We ran DFT (r2SCAN) on Ta3Rh2Ir in P4/mmm and found that its interband ε2 (3 eV) is 23 and its interband ε2 (5 eV) is 13. When LaAu5S4 in P-1 is calculated with DFT (r2SCAN), the volume is 23.5 Å³/atom. We ran DFT (r2SCAN) on Sr3MoN4 in C2/c and found that its electrons per atom (filled shells, Mo 4d) is 3.9, its band centre from the valence band top (filled shells, Mo 4d) is -3.01 eV, its electrons per atom (filled shells, N 2p) is 4.4 and its band centre from the valence band top (filled shells, N 2p) is -1.48 eV. We ran DFT (r2SCAN) on RuPdZnAl in F-43m and found that its permittivity at 633 nm (ε1) is -0.07 and its permittivity at 633 nm (ε2) is 15.